[r2SCAN+rVV10] Si(100)-(2×1), with one H on each dimer atom, reaction Si-H* + Ru(dmpd)2 → Si-Ru(dmpd)* + Hdmpd (with further changes of bonds; Ru(dmpd)2 = bis(2,4-dimethylpentadienyl)ruthenium), 1.18 nm² cell (remark: other bonds change too): length of the new Ru-Si bond in the product = 2.36 Å